compound, symmetry, case, functional, remark, result
initially clean W(100) after adsorption of 20.0 F atoms per nm², -, "removal of one surface atom as WF4(g), surface unit cell of 0.80 nm²", rev-vdW-DF2//r2SCAN+rVV10, "not checked against measurements; a rebuilt layer, which a real surface needn't reach; an upper bound; r2SCAN+rVV10's magnetism here may be an artefact", "removal energy (at the easiest site found, with any ligands taken from the surface) 2.35 eV"
"hydroxylated (0001) surface of α-Al2O3, with 15.3 nm⁻² bridging OH", -, "one impact of a neutral 50 eV Ar atom, perpendicular incidence, path 1.44 Å from H lying 0.8 Å above the top and 0.95 Å from O lying at the top itself, slab temperature 0 K, at the time of largest force on the projectile", r2SCAN molecular dynamics, "the total energy wasn't well conserved; one trajectory, not a mean", kinetic energy of the projectile 32.80 eV
tetragonal P42/nmc HfO2 containing 6.25 La atoms per 100 cation sites and 1.56 compensating vacancies per 100 O sites (dopants successively filling adjacent cation sheets normal to the polar phase's [010] direction), -, Hf30La2O63 cell at its equilibrium lattice parameters, LDA, "the same calculation in r2SCAN+rVV10 missed its lab check; the tetragonal cell is distorted, and is tetragonal only on average", energy relative to the polar Pca21 phase 19.4 meV per formula unit
ferroelectric orthorhombic hafnia, -, "Zr-O pair (Zr_Hf–O_i), spin-1/2 center with charge -1 and roughly C1 symmetry", DD-PBE0 on HSE06 geometries, this charge is never the stable one; the electron may be partly the host's own, net spin on all the Hf atoms -0.03 electrons; net spin on all the O atoms 1.00 electrons; net spin on all the Zr atoms 0.02 electrons
W(CH3)6* dissociation into W(CH2)(CH3)5* and H* on the Si-terminated (112) surface of tetragonal WSi2 with 4.8 preadsorbed I atoms per nm², -, 1.24 nm² surface supercell, harmonic transition-state theory on RPBE//rev-vdW-DF2, "the surface itself rearranges; the layer rearranges into a higher form than its reference, and a lower one may exist; a lower path, on which other bonds change too, may exist; only an estimate, as no saddle converged; may be too fast, as any rise to the separated fragments isn't counted; the reactant is unbound in this method, so this means little", log10 of the forward rate constant in s⁻¹ (200 °C) -28.8; log10 of the forward rate constant in s⁻¹ (300 °C) -21.7; log10 of the forward rate constant in s⁻¹ (400 °C) -16.7
monoclinic zirconium dioxide, -, "Cl-Nb pair (Cl_O–Nb_Zr), minimum-energy configuration at every charge state", DD-r2SCAN, the supercell may bias an open shell's anisotropy; not checked against measurements, "lowest principal value of the elastic dipole (positive if it expands the crystal) (charge -1, Fermi level at the valence band top) 0.7 eV; middle principal value of the elastic dipole (positive if it expands the crystal) (charge -1, Fermi level at the valence band top) 8.6 eV; highest principal value of the elastic dipole (positive if it expands the crystal) (charge -1, Fermi level at the valence band top) 17.1 eV"
MnCl2(10-14), -, "reaction Mn(acnac)* + Cl* → Mn vacancy + MnCl(acnac)(g) (acnac = 4-iminopent-2-en-2-olate) at a top Mn atom (originally bonded to 5 Cl), surface unit cell of 1.58 nm²", HSE06-D3(BJ)//r2SCAN+rVV10, not checked against measurements, desorption energy of the etch product 2.63 eV
4H-silicon carbide, "P63mc, hexagonal", "substitutional Rh on the Si site (Rh_Si), 4H polytype, charge -2, spin 3/2, on the hexagonal site of Si, about C3v symmetry, nucleus: C with 4 Si at 1.86 to 1.91 Å, 4.77 Å from the atom with the most spin, mean of 9 alike", r2SCAN on HSE06 geometries, -, net spin on the atom (in its Voronoi cell) 0.021 electrons